Computed values

Cerium at the germanium position in zinc-blende GeSi was studied in HSE06 (remark: a charge may not be stable; not converged with the cell's size; not checked against measurements), where its emission width at 300 K (electron capture at charge 0) equals 0.27 eV. The Pd_i defect in rhombohedral yttrium oxyfluoride (R-3m) was studied in HSE06 (remark: a lower state may be missing; this method missed its lab check on levels), where its emission width at 300 K (electron capture at charge +1) equals 0.68 eV. The Pb_B defect in zinc-blende boron nitride was studied in DD-RSH-CAM (remark: not converged with the cell's size; this method missed its lab check on levels), where its emission width at 300 K (hole capture at charge 0) equals 0.67 eV. Within DD-RSH-CAM, Pt on Mg's site in MgZnO2 (Pmc21) (an ordered alloy) is found to have an emission width at 300 K (hole capture at charge 0) of 0.65 eV. The Fe_Ge defect in argutite (germania) was studied in DD-RSH-CAM (remark: this method missed its lab check on levels), where its emission width at 300 K (electron capture at charge 0) equals 0.68 eV. Within HSE06, Pd on Al's site in YAG (Y3Al5O12) (Ia-3d) (on the 16a site with 6 O neighbours at a mean 1.92 Å) is found to have an emission width at 300 K (hole capture at charge -1) of 0.75 eV. Within HSE06, Ba on Al's site in ScAl7N8 (Cm) (an ordered alloy, on the 2a site with 4 N neighbours at a mean 1.91 Å) (remark: a lower state may be missing; not checked against measurements) is found to have an emission width at 300 K (electron capture at charge 0) of 0.60 eV. The Pd_Mg defect in ordered Mg0.125Zn0.875Se (F-43m) (ordered alloy) was studied in HSE06, where its emission width at 300 K (hole capture at charge -1) equals 0.27 eV.